Simulation summary

Ca2N (R-3m), (11-20) surface, 9.0 Å film by PBE -> average DOS within approximately ±0.2 eV of the Fermi level 0.360 states/eV per atom
(100)-oriented ordered PtGe0.5Si0.5 surface (Pmma), film 9.8 angstroms in thickness by PBEsol -> average DOS within approximately ±0.2 eV of the Fermi level 0.192 states/eV per atom
VTiGe2 (Imm2) by PBEsol -> average DOS within approximately ±0.2 eV of the Fermi level 0.688 states/eV per atom, Fermi velocity averaged over the Fermi surface 3.561 10⁵ m/s, Voigt–Reuss–Hill shear modulus 36.90 GPa, Hill-averaged Young's modulus 101.9 GPa, Poisson's ratio (Voigt–Reuss–Hill average) 0.381, v_L (polycrystal) 5.307 km s⁻¹
Hg2Pr (P6/mmm) by PBEsol (remark: not the ground state) -> average DOS within approximately ±0.2 eV of the Fermi level 3.436 states/eV per atom, Fermi velocity averaged over the Fermi surface 0.877 10⁵ m/s, spin polarization near the Fermi level 88.64 %, maximum spin magnetic moment on a single atom 2.745 μ_B